Calculated properties

HF + Al(OH)2(SbH2)(H2O) reaction yielding AlF(OH)2(H2O) + SbH3 in water, 1 mol dm⁻³ in pure water, undissociated forms, no explicit solvent
functional: ωB97M-V/SMD//B3LYP-D4
remark: checked against only a few measurements; the continuum hydrates HF too weakly
Gibbs free energy of reaction at 25 °C: -143.4 kJ/mol
ΔE_rxn (electronic): -135.6 kJ/mol